Simulation summary

Calculations on the F_O–Hᵢ complex in sapphire (aluminum oxide) (charge +1, spin 1/2, about C1 symmetry, nucleus: Al with 5 O at 1.86 to 1.95 Å, 1 H at 1.93 Å and 1 F at 2.03 Å, 1.93 Å from the atom with the most spin) with r2SCAN on HSE06 geometries (remark: this charge is never the stable one) yield a ²⁷Al quadrupolar coupling constant of 6.80 MHz and a spin density integrated over the atom's Voronoi cell of 0.006 electrons.
With HSE06 hybrid DFT, we obtain for interstitial C in wurtzite AlN in P63mc (charge +1, spin 1/2, about Cs symmetry, nucleus: Al with 3 N at 1.85 to 1.86 Å and 1 C at 1.95 Å, 2.72 Å from the atom with the most spin, mean of 2 alike) a ²⁷Al quadrupolar coupling constant of 9.99 MHz, an asymmetry parameter of the electric-field-gradient (EFG) tensor of 0.18, a spin density integrated over the atom's Voronoi cell of 0.064 electrons, a Ns↑ − Ns↓ in the atom's PAW sphere of 0.015 electrons, a spin-up minus spin-down p occupation in the atom's PAW sphere of 0.034 electrons and a d-orbital spin population in the atom's PAW sphere of 0.011 electrons.